Calculated properties

Within DFT-r2SCAN, substitutional Te at the Σ5(210)[001] symmetric tilt grain boundary in fcc Cu (one tellurium atom for every 0.14 nm² of grain boundary, elongated normal to it at 0 K with transverse dimensions constrained, 30-site bicrystal of least width 3.6 Å, boundaries separated by 12 Å, strain based on the clean bicrystal's length, positive values tensile) is found to have an axial stress at an applied strain of 0% of -13.2 GPa, an axial stress at an applied strain of 3% of -6.3 GPa, an axial stress at an applied strain of 6% of -0.8 GPa, an axial stress at an applied strain of 9% of 3.5 GPa and an axial stress at an applied strain of 12% of 6.8 GPa.
Within RPBE, the Σ5 (310)[001] symmetric tilt grain boundary in bcc Mo (elongated normal to the grain boundary at 0 K with transverse dimensions constrained, 26-site bicrystal of least width 3.2 Å, boundaries separated by 13 Å, 450 eV plane-wave cutoff, strain based on the clean bicrystal's length, positive values tensile) (remark: not fully relaxed) is found to have an axial stress at an applied strain of 14.25% of 18.4 GPa and an axial stress at an applied strain of 15% of 18.4 GPa.